Calculated properties

formula  symmetry  theory  inverse screening length [Å⁻¹]
TaOBr₃ (tantalum oxytribromide)  P4₂/mnm  a fit to the RPA's screening (on r2SCAN's bands)  1.18
Cs₄NiP₃PdSb  Imm2  a fit to the RPA's screening (on r2SCAN's bands)  1.13
BeCaO₂  I4̄2d  a fit to the RPA's screening (on r2SCAN's bands)  1.48
F₂NbO₂Tl  P31m  a fit to the RPA's screening (on r2SCAN's bands)  1.29
As₂GeSi  Pm  a fit to the RPA's screening (on r2SCAN's bands)  0.91
AlAs₃Li₄Zn  Cm  a fit to the RPA's screening (on r2SCAN's bands)  1.16
N₄Si₂W  P6₃/mmc  a fit to the RPA's screening (on r2SCAN's bands)  1.44
AuBiO₂  P2₁/m  a fit to the RPA's screening (on r2SCAN's bands)  1.31
Al₂N₃Sc  Cmc2₁  a fit to the RPA's screening (on r2SCAN's bands)  1.39
Al₂F₁₂MgSi  R3̄  a fit to the RPA's screening (on r2SCAN's bands)  1.50
Al₂Cu₂SeTe₃  C2  a fit to the RPA's screening (on r2SCAN's bands)  1.19
Na₃NbO₄ (sodium orthoniobate)  P2/c  a fit to the RPA's screening (on r2SCAN's bands)  1.35
AlLa₂O₆Sc  P2₁/c  a fit to the RPA's screening (on r2SCAN's bands)  1.46
MgBe3O4  Pmn21  a fit to the RPA's screening (on r2SCAN's bands)  1.49
BrF₂₄In₄KP₄  I4  a fit to the RPA's screening (on r2SCAN's bands)  1.28
Ga₄GeHg₂P₈Si  Pm  a fit to the RPA's screening (on r2SCAN's bands)  1.24
Ga₁₅P₅Se₁₁  Cm  a fit to the RPA's screening (on r2SCAN's bands)  1.21
RbLaIn4I8  Pnnm  a fit to the RPA's screening (on r2SCAN's bands)  1.09
ferroelectric lithium niobate  R3c  a fit to the RPA's screening (on r2SCAN's bands)  1.40
GeRuSe  Pmn2₁  a fit to the RPA's screening (on r2SCAN's bands)  1.40
CaO₃Pt  Cmcm  a fit to the RPA's screening (on r2SCAN's bands)  1.46
TaO2Br  P6/mmm  a fit to the RPA's screening (on r2SCAN's bands)  1.07
Be₂GaLiSe₄  I4̄2m  a fit to the RPA's screening (on r2SCAN's bands)  1.22
PbGeTeSe  R3m  a fit to the RPA's screening (on r2SCAN's bands)  1.19
Be7SiN6  C222  a fit to the RPA's screening (on r2SCAN's bands)  1.50
ZrSn2O6  Pca21  a fit to the RPA's screening (on r2SCAN's bands)  1.43
BeGaAsTe  P3m1  a fit to the RPA's screening (on r2SCAN's bands)  1.20
O₃SiTl₂  Cmc2₁  a fit to the RPA's screening (on r2SCAN's bands)  1.23
In2GaAlSe4  P3m1  a fit to the RPA's screening (on r2SCAN's bands)  1.16
Cs₂STe₂  P2₁  a fit to the RPA's screening (on r2SCAN's bands)  1.11
CaNbO₂₈Si₈SrTa₃  P1  a fit to the RPA's screening (on r2SCAN's bands)  1.30
Be₅HgI₁₂  C2  a fit to the RPA's screening (on r2SCAN's bands)  1.11